crystal	space group	method	result
orthorhombic GaZn2Ag3	Cmcm	r2SCAN	Ag 4d orbital occupancy per atom 9.8; occupied Ag 4d band centre relative to EF -5.34 eV; Zn 3d orbital occupancy per atom 10; occupied Zn 3d band centre relative to EF -8.01 eV; Ga 4s orbital occupancy per atom 1.5; occupied Ga 4s band centre relative to EF -6.75 eV
Hf3PtAl3Ge2	P-62m	r2SCAN	Ge 4s orbital occupancy per atom 1.2; occupied Ge 4s band centre relative to EF -9.96 eV; Ge 4p orbital occupancy per atom 3.0; occupied Ge 4p band centre relative to EF -4.04 eV
triclinic C15H11NO3	P-1	r2SCAN+rVV10	N 2p orbital occupancy per atom 3.1; occupied N 2p band center relative to the valence band maximum -4.97 eV
monoclinic SnInCdCl5	C2/c	r2SCAN+rVV10	Cd 4d orbital occupancy per atom 10; occupied Cd 4d band center relative to the valence band maximum -7.95 eV; In 5s orbital occupancy per atom 2.0; occupied In 5s band center relative to the valence band maximum -1.95 eV; In 5p orbital occupancy per atom 0.7; Sn 5s orbital occupancy per atom 2.0
tetragonal ZnPb2Si2O7	P-42_1m	r2SCAN	Pb 6s orbital occupancy per atom 1.9; occupied Pb 6s band center relative to the valence band maximum -5.11 eV; Pb 6p orbital occupancy per atom 0.9; occupied Pb 6p band center relative to the valence band maximum -3.05 eV; Zn 3d orbital occupancy per atom 9.9; occupied Zn 3d band center relative to the valence band maximum -4.15 eV
orthorhombic AlGaCoFe	Pmmm	r2SCAN	Ga 4p orbital occupancy per atom 2.5; occupied Ga 4p band centre relative to EF -4.36 eV; Al 3p orbital occupancy per atom 2.3; occupied Al 3p band centre relative to EF -4.34 eV
tetragonal AuPd2Mo	P4/mmm	r2SCAN	Mo 4d orbital occupancy per atom 5.1; occupied Mo 4d band centre relative to EF -2.67 eV; Pd 4d orbital occupancy per atom 9.2; occupied Pd 4d band centre relative to EF -3.22 eV; Au 5d orbital occupancy per atom 9.7; occupied Au 5d band centre relative to EF -4.31 eV
Cs2S2O7	C2/c	r2SCAN	Cs 5p orbital occupancy per atom 6.0; occupied Cs 5p band center relative to the valence band maximum -5.54 eV; S 3p orbital occupancy per atom 1.3; occupied S 3p band center relative to the valence band maximum -6.00 eV; O 2p orbital occupancy per atom 4.9; occupied O 2p band center relative to the valence band maximum -2.61 eV
orthorhombic FeV2Ti	Immm	r2SCAN	Ti 3d orbital occupancy per atom 3.0; occupied Ti 3d band centre relative to EF -2.03 eV; V 3d orbital occupancy per atom 4.0; occupied V 3d band centre relative to EF -1.66 eV; Fe 3d orbital occupancy per atom 7.0; occupied Fe 3d band centre relative to EF -2.04 eV
monoclinic GeSbSe2I	C2/m	r2SCAN+rVV10	Se 4p orbital occupancy per atom 4.4; occupied Se 4p band center relative to the valence band maximum -3.31 eV; I 5p orbital occupancy per atom 5.2; occupied I 5p band center relative to the valence band maximum -2.54 eV
Nb3V3Sb2	Pmm2	r2SCAN	Nb 4d orbital occupancy per atom 4.5; occupied Nb 4d band centre relative to EF -2.10 eV; V 3d orbital occupancy per atom 4.0; occupied V 3d band centre relative to EF -1.28 eV; Sb 5s orbital occupancy per atom 1.4; occupied Sb 5s band centre relative to EF -10.73 eV
tetragonal Ru2CoB2	P4/mbm	r2SCAN	Co 3d orbital occupancy per atom 7.7; occupied Co 3d band centre relative to EF -2.55 eV; Ru 4d orbital occupancy per atom 7.1; occupied Ru 4d band centre relative to EF -3.67 eV; B 2p orbital occupancy per atom 2.5; occupied B 2p band centre relative to EF -5.34 eV
monoclinic Mo2V4C3As3	C2/c	r2SCAN	V 3d orbital occupancy per atom 3.9; occupied V 3d band centre relative to EF -2.98 eV; Mo 4d orbital occupancy per atom 5.2; occupied Mo 4d band centre relative to EF -3.90 eV; C 2p orbital occupancy per atom 3.3; occupied C 2p band centre relative to EF -4.96 eV
orthorhombic Co2YGeC	Cmcm	r2SCAN	Y 4d orbital occupancy per atom 2.1; Co 3d orbital occupancy per atom 7.8; occupied Co 3d band centre relative to EF -2.28 eV; Ge 4s orbital occupancy per atom 1.4; occupied Ge 4s band centre relative to EF -9.58 eV; Ge 4p orbital occupancy per atom 3.1
orthorhombic Pt2Ni	Pnma	r2SCAN	Ni 3d orbital occupancy per atom 8.6; occupied Ni 3d band centre relative to EF -2.41 eV; Pt 5d orbital occupancy per atom 9.0; occupied Pt 5d band centre relative to EF -3.60 eV
rhombohedral Ag2Pt7La3	R-3m	r2SCAN	La 5d orbital occupancy per atom 2.1; occupied La 5d band centre relative to EF -3.28 eV; La 4f orbital occupancy per atom 0.2; occupied La 4f band centre relative to EF -2.52 eV; Pt 5d orbital occupancy per atom 9.0; occupied Pt 5d band centre relative to EF -3.31 eV
tetragonal Hg2Mg	I4/mmm	r2SCAN	Hg 5d orbital occupancy per atom 10; occupied Hg 5d band centre relative to EF -7.88 eV
monoclinic InAu2La8	C2/m	r2SCAN	La 5d orbital occupancy per atom 2.3; occupied La 5d band centre relative to EF -1.20 eV; La 4f orbital occupancy per atom 0.1; occupied La 4f band centre relative to EF -1.05 eV; Au 5d orbital occupancy per atom 9.5; occupied Au 5d band centre relative to EF -5.05 eV
LaCe2Rh2Pd2Si4	Immm	r2SCAN	Ce 4f orbital occupancy per atom 1.1; occupied Ce 4f band centre relative to EF -0.40 eV; Rh 4d orbital occupancy per atom 8.3; occupied Rh 4d band centre relative to EF -3.33 eV; Pd 4d orbital occupancy per atom 9.2; occupied Pd 4d band centre relative to EF -3.71 eV
orthorhombic AlBiBa2Te5	Cmc2_1	r2SCAN+rVV10	Ba 5p orbital occupancy per atom 6.0; occupied Ba 5p band center relative to the valence band maximum -12.79 eV; Bi 6s orbital occupancy per atom 2.0; occupied Bi 6s band center relative to the valence band maximum -10.29 eV; Bi 6p orbital occupancy per atom 2.5; Al 3p orbital occupancy per atom 1.9
Sc4NiRu	P4/mmm	r2SCAN	Sc 3d orbital occupancy per atom 1.8; occupied Sc 3d band centre relative to EF -1.77 eV; Ni 3d orbital occupancy per atom 8.9; occupied Ni 3d band centre relative to EF -2.24 eV; Ru 4d orbital occupancy per atom 7.5; occupied Ru 4d band centre relative to EF -2.31 eV
tetragonal FeYLa2Sr	P4/mmm	r2SCAN	Fe 3d orbital occupancy per atom 6.9; occupied Fe 3d band centre relative to EF -1.69 eV
triclinic Fe2Ra2RbF9	P1	r2SCAN+U	Rb 4p orbital occupancy per atom 6.0; occupied Rb 4p band center relative to the valence band maximum -10.33 eV; Fe 3d orbital occupancy per atom 6.2; occupied Fe 3d band center relative to the valence band maximum -3.35 eV; F 2p orbital occupancy per atom 5.8; occupied F 2p band center relative to the valence band maximum -4.79 eV
ScPd2Pb	Fm-3m	r2SCAN	Sc 3d orbital occupancy per atom 1.7; occupied Sc 3d band centre relative to EF -2.48 eV; Pd 4d orbital occupancy per atom 9.4; occupied Pd 4d band centre relative to EF -3.31 eV; Pb 6s orbital occupancy per atom 1.5; occupied Pb 6s band centre relative to EF -9.38 eV
tetragonal Fe4VTa5	P4/mmm	r2SCAN	Ta 5d orbital occupancy per atom 4.0; occupied Ta 5d band centre relative to EF -2.61 eV; V 3d orbital occupancy per atom 3.9; occupied V 3d band centre relative to EF -1.48 eV; Fe 3d orbital occupancy per atom 6.8; occupied Fe 3d band centre relative to EF -2.15 eV
ScZr6Fe2	C2/m	r2SCAN	Sc 3d orbital occupancy per atom 1.7; occupied Sc 3d band centre relative to EF -1.43 eV; Zr 4d orbital occupancy per atom 3.2; occupied Zr 4d band centre relative to EF -1.66 eV; Fe 3d orbital occupancy per atom 6.9; occupied Fe 3d band centre relative to EF -1.81 eV
hexagonal NaK2As	P6_3/mmc	r2SCAN+rVV10	K 3p orbital occupancy per atom 6.0; occupied K 3p band center relative to the valence band maximum -14.69 eV; As 4s orbital occupancy per atom 1.8; occupied As 4s band center relative to the valence band maximum -8.64 eV; As 4p orbital occupancy per atom 4.8; occupied As 4p band center relative to the valence band maximum -0.52 eV
trigonal IrRh2Sc3	P-3m1	r2SCAN	Sc 3d orbital occupancy per atom 1.8; occupied Sc 3d band centre relative to EF -2.81 eV; Rh 4d orbital occupancy per atom 8.4; occupied Rh 4d band centre relative to EF -2.91 eV; Ir 5d orbital occupancy per atom 8.1; occupied Ir 5d band centre relative to EF -3.10 eV
monoclinic InAu2Ag2	C2/c	r2SCAN	In 5p orbital occupancy per atom 2.5; occupied In 5p band centre relative to EF -3.78 eV
monoclinic FeKCsCl4	P2_1	r2SCAN+U+rVV10	Cl 3p orbital occupancy per atom 5.7; occupied Cl 3p band center relative to the valence band maximum -2.61 eV
CaYRhGe2	C2/m	r2SCAN	Ge 4p orbital occupancy per atom 3.2; occupied Ge 4p band centre relative to EF -2.70 eV
monoclinic MoSnSr2O6	P2_1/c	r2SCAN	O 2p orbital occupancy per atom 5.1; occupied O 2p band center relative to the valence band maximum -4.72 eV